First-principles data

When CaV2B6 [Immm] is calculated with HSE06, the ΔHf is -0.61 eV per atom.
When ordered Sn0.75Si0.25O2 [P3] is calculated with WC (remark: doubtful: it includes the strain energy of another functional's geometry), the mixing enthalpy with respect to P6322 SiO2 and P6322 SnO2 is 11.84 meV per atom.
When a (110) film of WRu3Al2 (~8 Å thick ({110} of the parent cubic lattice)) is calculated with HISS, the density of states within about 0.2 eV of the Fermi energy is 0.386 states/eV per atom.
When Ti11NbNi12Ag6 [Amm2] is calculated with r²SCAN, the density of states within about 0.4 eV of the Fermi energy is 0.759 states/eV per atom.
When Ta substituting for Zr in MgZrF6 [Fm-3m] (1 in 4) is calculated with HSE06, the calculated largest energy gap near the Fermi level is 6.558 eV, the calculated energy gap between occupied and unoccupied states is 1.990 eV, the M_tot per cell is 1 Bohr magnetons and the largest local spin magnetic moment μ_spin is 0.806 Bohr magnetons.
When Ta3Mn [P4/mmm] is calculated with r²SCAN, the density of states within about 0.4 eV of the Fermi energy is 0.660 states/eV per atom.
When a neutral Ti vacancy in YTi2Al4 [I4/mmm] (28-atom cell, from the pure elements) is calculated with r²SCAN, the formation energy E_f is 2.58 eV.
When a neutral Sb vacancy (V_Sb) in Mg3Pd4Sb [R-3m] (32-atom supercell, referenced to the pure elements) is calculated with PBEsol, the formation energy E_f is 2.50 eV.
When the (10-10) facet of CaCuIn [P-62m] (19.1 Å thick) is calculated with r²SCAN, the surface energy σ is 0.94 J/m².
When RaS2 [C2/c] is calculated with PBEsol, the V/N is 30.5 Å3/atom.
We ran HSE06 on Be substituting for Ni in NiAl2O4 [I41/amd] (1 in 4) and found that its M_tot per cell is 6 Bohr magnetons and its largest local spin magnetic moment μ_spin is 1.755 Bohr magnetons.
We ran DD-RSH-CAM on Sb substituting for Zn (next to 4 Te) in Zn5SSe2Te2 [I-4m2] (1 in 15) and found that its calculated energy gap between occupied and unoccupied states is 0.745 eV, its M_tot per cell is 1 Bohr magnetons and its largest local spin magnetic moment μ_spin is 0.319 Bohr magnetons.
We ran PBEsol on Fe2Co3Ni4 [C2/m] and found that its net magnetic moment μ is 1.39 μ_B/atom.
We ran SCAN+rVV10 on the (100) facet of TiCoPtGa [I-4m2] (7.7 Å thick) and found that its work function Φ is 4.43 eV.
When Hf3Co [Cmcm] is calculated with r2SCAN+rVV10, the ΔHf is -0.16 eV per atom.
When a Zn substitutional on Co (Zn_Co) in SrCo2PAs [I4mm] (substituted fraction x = 1/10) is calculated with PBEsol, the lattice parameter a is 3.817 angstrom, the c-axis lattice parameter is 11.59 angstrom, the ⟨d⟩ from the doped site to its 4 NNs is 2.386 angstrom and the volume change per atom is 1.577 %.
We ran HSE06 on Ag3CuAl2 [P4mm] and found that its density of states within about 0.2 eV of the Fermi energy is 0.196 states/eV per atom.
When cubic Laves phase ScIr2 is calculated with TPSS, the density of states within about 0.4 eV of the Fermi energy is 0.792 states/eV per atom.
We ran r2SCAN+rVV10+SOC on the (11-20) facet of Ca4N2BrI [R-3m] (3.7 Å thick) (remark: doubtful: it includes the strain energy of another functional's geometry) and found that its surface energy σ is 0.64 J/m².
We ran r²SCAN on the (11-20) facet of Rb2LiAlF6 [P-3m1] (5.9 Å thick) and found that its E_vac − E_VBM is 7.59 eV.
We ran r²SCAN on CsRbAuCl [R3m] and found that its ΔHf is -1.25 eV per atom.
When Y2PTe [P63/mmc] is calculated with HSE06, the density of states within about 0.4 eV of the Fermi energy is 0.338 states/eV per atom.
We ran PBEsol+D3(BJ) on the (110) facet of CsAuSe3 [C2/c] (11.0 Å thick) and found that its electron affinity χ is 3.57 eV.
When the (110) facet of ZrPtPdIn [F-43m] (9.3 Å thick) is calculated with r²SCAN, the density of states within about 0.2 eV of the Fermi energy is 0.611 states/eV per atom.
When the (010) facet of ordered Cd0.8Zn0.2S [Imm2] (10.2 Å thick) is calculated with HSE06, the calculated min. direct gap is 2.694 eV.
When a neutral N vacancy (V_N) (site 1 of 4) in Hf4CN3 [C2/m] (calculated in a cell of 48 atoms) is calculated with r²SCAN, the average outward displacement of the defect's nearest neighbors is 0.038 angstrom and the maximum host-atom displacement is 0.048 angstrom.
When Sn2Ge3STe4 [Cm] is calculated with r²SCAN, the electron band mass is 0.24 mₑ.
When the (010) facet of cobalt phosphosulfide [P21/c] (8.0 Å thick) is calculated with r²SCAN, the electron affinity χ is 4.96 eV.
When a neutral Ag vacancy (V_Ag) in Rb2AgAsS4 [P-1] (calculated in a cell of 32 atoms) is calculated with HSE06, the calculated largest energy gap near the Fermi level is 2.630 eV and the calculated energy gap between occupied and unoccupied states is 0.000 eV.
When D022 TaAl3 [I4/mmm] is calculated with HSE12s, the density of states within about 0.4 eV of the Fermi energy is 0.133 states/eV per atom.
When a neutral Pd vacancy (V_Pd) in Y3PdZn2 [P4/mmm] (calculated in a cell of 24 atoms) is calculated with r²SCAN, the density of states within about 0.4 eV of the Fermi energy is 0.712 states/eV per atom.
We ran PBEsol on a neutral Te vacancy (V_Te) in Pt2BiTe3 [P-3m1] (36-atom supercell, referenced to the pure elements) and found that its formation energy E_f is 2.08 eV.